{"compound": "TiBiSc2O6", "space_group": "R3", "method": "CHGNet 0.3.0 (machine-learned potential)", "second-order elastic constant C44 [GPa]": 36.44, "ν_H": 0.374, "v_L (polycrystal) [km s⁻¹]": 5.433, "transverse acoustic velocity v_T in polycrystalline form [km s⁻¹]": 2.434, "Θ_D (elastic) [K]": 350.3}
{"compound": "SrMg2Tl", "space_group": "P4/mmm", "method": "PET-MAD-S 1.6 (machine-learned potential)", "remark": "doubtful: it relaxed to a cell whose proportions differ from the given one's by over 8%", "second-order elastic constant C44 [GPa]": 23.90, "ν_H": 0.294, "v_L (polycrystal) [km s⁻¹]": 3.136, "transverse acoustic velocity v_T in polycrystalline form [km s⁻¹]": 1.694, "Θ_D (elastic) [K]": 182.7}
{"compound": "GaAlAsSb", "space_group": "P3m1", "method": "PET-MAD-S 1.6 (machine-learned potential)", "second-order elastic constant C44 [GPa]": 27.65, "ν_H": 0.258, "Vickers hardness (empirical model) [GPa]": 4.903, "v_L (polycrystal) [km s⁻¹]": 4.622, "transverse acoustic velocity v_T in polycrystalline form [km s⁻¹]": 2.640, "Θ_D (elastic) [K]": 294.3}
{"compound": "HfSi5N8", "space_group": "I-4", "method": "PET-MAD-S 1.6 (machine-learned potential)", "remark": "doubtful: the cell is unstable against strain in DFT", "second-order elastic constant C44 [GPa]": 138.2, "ν_H": 0.329, "v_L (polycrystal) [km s⁻¹]": 8.612, "transverse acoustic velocity v_T in polycrystalline form [km s⁻¹]": 4.348, "Θ_D (elastic) [K]": 663.9}
{"compound": "Ba2SnZrO6", "space_group": "P4/mmm", "method": "SevenNet-l3i5 (machine-learned potential)", "second-order elastic constant C44 [GPa]": 83.93, "ν_H": 0.245, "v_L (polycrystal) [km s⁻¹]": 6.424, "transverse acoustic velocity v_T in polycrystalline form [km s⁻¹]": 3.732, "Θ_D (elastic) [K]": 499.4}
{"compound": "gamma′-Ni4N", "method": "PBE", "second-order elastic constant C44 [GPa]": 41.96, "maximum atom-resolved spin moment [μ_B]": 0.676}
{"compound": "Nb6AlSiC4", "space_group": "P-6m2", "method": "PET-MAD-S 1.6 (machine-learned potential)", "second-order elastic constant C44 [GPa]": 166.9, "ν_H": 0.265, "v_L (polycrystal) [km s⁻¹]": 7.148, "transverse acoustic velocity v_T in polycrystalline form [km s⁻¹]": 4.044, "Θ_D (elastic) [K]": 565.2}
{"compound": "MgSnN2", "space_group": "R3m", "method": "BLYP", "second-order elastic constant C44 [GPa]": 41.00, "ν_H": 0.271, "v_L (polycrystal) [km s⁻¹]": 5.972, "transverse acoustic velocity v_T in polycrystalline form [km s⁻¹]": 3.349, "Θ_D (elastic) [K]": 446.1}
{"compound": "bct Sn", "space_group": "I4/mmm", "experiment": "Sn (I41/amd): Poisson's ratio 0.33 (293 K, annealed), longitudinal speed of sound 3.32 km/s (298 K), transverse speed of sound 1594 m/s (293 K), Debye temperature 200 K (calorimetric, limit T to 0 K)", "method": "PET-MAD-S 1.6 (machine-learned potential)", "second-order elastic constant C44 [GPa]": 1.86, "ν_H": 0.433, "v_L (polycrystal) [km s⁻¹]": 2.779, "transverse acoustic velocity v_T in polycrystalline form [km s⁻¹]": 0.956, "Θ_D (elastic) [K]": 107.9}
{"compound": "ZrNi6Ge3Si3", "space_group": "P-6m2", "method": "PET-OMat-S (machine-learned potential)", "second-order elastic constant C44 [GPa]": 68.04}
{"compound": "HgMnS2", "space_group": "P3m1", "method": "PBE", "remark": "not the ground state", "second-order elastic constant C44 [GPa]": 13.12, "maximum atom-resolved spin moment [μ_B]": 4.310}
{"compound": "B2 RhAl", "space_group": "Pm-3m", "method": "MS2", "second-order elastic constant C44 [GPa]": 125.2, "intraband plasma frequency ω_p (isotropic average) [eV]": 4.693, "direction-averaged ρλ [10⁻¹⁶ Ω m²]": 18.68, "ν_H": 0.289, "v_L (polycrystal) [km s⁻¹]": 6.604, "transverse acoustic velocity v_T in polycrystalline form [km s⁻¹]": 3.597}